DFT results

r2SCAN gives HfRuIr2 (space group P4/mmm) a wavelength (dip in reflectance) of 440 nm and a reflectance (dip in reflectance) of 43 %.
r2SCAN gives Mg$_2$PdAgAu$_4$ (space group P4/mmm) a wavelength (dip in reflectance) of 490 nm and a reflectance (dip in reflectance) of 56 %.
r2SCAN predicts that BaNi$_3$Al$_2$ (space group P6/mmm) has a wavelength (dip in reflectance) of 440 nm and a reflectance (dip in reflectance) of 38 %.
r²SCAN+rVV10 gives BaZrAs$_2$ (space group R3m) a wavelength (dip in reflectance) of 540 nm and a reflectance (dip in reflectance) of 28 %.
r2SCAN predicts that CaPtIn$_2$ (space group Cmcm) has a wavelength (dip in reflectance) of 540 nm and a reflectance (dip in reflectance) of 47 %.
r2SCAN predicts that Y$_4$Sn$_3$ (space group I$\bar{4}$3d) has a wavelength (dip in reflectance) of 480 nm and a reflectance (dip in reflectance) of 39 %.
r2SCAN gives NbPtCu$_4$ (space group F$\bar{4}$3m) a wavelength (dip in reflectance) of 460 nm and a reflectance (dip in reflectance) of 50 %.
r2SCAN gives Hf$_4$ZnIn$_2$ (space group Cmmm) a wavelength (dip in reflectance) of 650 nm and a reflectance (dip in reflectance) of 53 %.